{"compound": "HfPtPd₂", "system": "(100) film, film thickness ca. 10 Å, Miller indices {110} in the underlying tetragonal lattice, Ni substitution at the outermost Pd positions", "method": "r²SCAN", "WF [eV]": 4.1}
{"compound": "HfTaSe", "space_group": "P4/nmm, tetragonal", "system": "tantalum-site molybdenum, substitution level 1/8", "method": "PET-OMat-S (machine-learned potential)", "remark": "doubtful: it includes the strain energy of another functional's geometry", "substitution energy E_sub [eV]": 0.0}